Calculated properties

When the barium silicide BaSi6 [Cmcm, #63] is calculated with r2SCAN meta-GGA, the unscreened plasma frequency is 4.4 eV, the Fermi velocity vF (rms) is 0.64 ×10⁶ m/s, the logarithmic average phonon frequency ω_log is 19 meV, the ħω̄_2 is 28 meV, the λ⟨ω²⟩ is 490 meV² and the median phonon energy weighted by α²F(ω)/ω is 19 meV.
We ran PBEsol with spin–orbit coupling on the tantalum germanide Ta2Ge [I4/mcm, #140] and found that its unscreened plasma frequency is 2.6 eV, its Fermi velocity vF (rms) is 0.28 ×10⁶ m/s, its spin-summed density of states at the Fermi energy is 0.52 per eV per atom, its dimensionless electron–phonon coupling (EPC) strength λ is 0.47, its transport e-ph coupling strength (λtr) is 0.50 and its λtr-weighted median phonon energy is 13 meV.
When ScNiCu [Cmcm] is calculated with r2SCAN meta-GGA, the unscreened plasma frequency is 4.3 eV, the Fermi velocity vF (rms) is 0.39 ×10⁶ m/s, the logarithmic average phonon frequency ω_log is 16 meV, the ħω̄_2 is 19 meV, the λ⟨ω²⟩ is 120 meV² and the median phonon energy weighted by α²F(ω)/ω is 17 meV.
When C14 Laves phase Mg2Cu3Si is calculated with r2SCAN meta-GGA, the unscreened plasma frequency is 5.4 eV, the Fermi velocity vF (rms) is 0.87 ×10⁶ m/s, the spin-summed density of states at the Fermi energy is 0.21 per eV per atom, the dimensionless electron–phonon coupling (EPC) strength λ is 0.20, the transport e-ph coupling strength (λtr) is 0.19 and the λtr-weighted median phonon energy is 26 meV.
When CaMo6S8 [R-3] is calculated with r2SCAN meta-GGA, the unscreened plasma frequency is 1.6 eV, the Fermi velocity vF (rms) is 0.16 ×10⁶ m/s, the logarithmic average phonon frequency ω_log is 14 meV, the ħω̄_2 is 19 meV, the λ⟨ω²⟩ is 650 meV² and the median phonon energy weighted by α²F(ω)/ω is 15 meV.
When TaMo3 [Immm] is calculated with PBEsol with spin–orbit coupling, the unscreened plasma frequency is 7.2 eV, the Fermi velocity vF (rms) is 0.83 ×10⁶ m/s, the spin-summed density of states at the Fermi energy is 0.45 per eV per atom, the dimensionless electron–phonon coupling (EPC) strength λ is 0.25, the transport e-ph coupling strength (λtr) is 0.23 and the λtr-weighted median phonon energy is 25 meV.
We ran r2SCAN meta-GGA on CuAgAu2 intermetallic [P4/mmm, #123] and found that its plasma energy ħω_p along a is 8.9 eV and its ωp (E ∥ c) is 7.7 eV.
When BaZn2Sn2 intermetallic [P4/nmm, #129] is calculated with PBEsol with spin–orbit coupling, the plasma energy ħω_p along a is 5.3 eV and the ωp (E ∥ c) is 2.0 eV.